Simulation summary

With BEEF-vdW, we obtain for BaTeSe2 (P4mm, #99) an atomic volume of 33 A^3/atom. Calculations on Sc2In2AlN5 (R3m, #160) (8 GPa) with PBEsol (remark: without LO-TO splitting) yield a highest Γ-point phonon frequency of 684 1/cm. Calculations on barium aluminum niobate (Ba2AlNbO6) (Fm-3m, #225) (uniaxial [111] strain of -2.4%) with DSH yield a calculated energy gap of 5.5 eV. Calculations on SrLaCu2Sb2 (P-3m1) with PBEsol yield a calculated energy gap of 0.0 eV. With CAM-B3LYP, we obtain for Cd5ZnSe2S2Te2 (Cm, #8) an excess enthalpy over a mechanical mixture of Cm Cd5ZnSe4Te2 and Cm Cd5ZnS4Te2 of 0.573 meV atom⁻¹. With LDA, we obtain for ZrNbRu (I4mm) (on the lattice of TaNbRu) a density of electronic states g(E) within roughly 0.2 eV on either side of the Fermi level of 0.486 states/eV per atom and an avg. Fermi velocity vF of 5.685 10⁵ m/s. Calculations on Ti4C3Si (Pmm2, #25) with rev-vdW-DF2 (remark: doubtful: it includes the strain energy of another functional's geometry) yield a formation energy per atom of -0.3 eV/atom. With r2SCAN+rVV10, we obtain for PbBi2S4 (R-3m, #166) an average electron effective mass of 0.24 m_e. With AM05, we obtain for ordered Mo0.75W0.25O3 (P1, #1) a calculated Eg^dir of 1.796 eV. With PBEsol, we obtain for Ag2CuPS4 (I-4, #82) an atomic volume of 19 A^3/atom. With r2SCAN, we obtain for ordered Hf0.5Zr0.5Re2 (F-43m, #216) (remark: doubtful) an intrinsic resistivity at 300 K of 55 μΩ cm. Calculations on B2 iron monosilicide with HSE06 (remark: doubtful: it includes the strain energy of another functional's geometry) yield a formation energy per atom of 0.0 eV/atom. As measured, FeSi (FeSi type, P213) has a formation enthalpy of -19.2 kcal/mol. With HSE06, we obtain for In3AlP2Sb2 (Cm, #8) an average electron effective mass of 0.08 m_e. With r2SCAN, we obtain for GaBr2I (C2/m, #12) an average electron effective mass of 0.50 m_e. Calculations on Cd3HgS3Se (Amm2, #38) with LDA yield an atomic volume of 25 A^3/atom. Calculations on Rb2LiIrO6 (Fm-3m, #225) with MS0 (remark: doubtful) yield a hole conductivity effective mass (directional harmonic mean) of 2.723 m_e.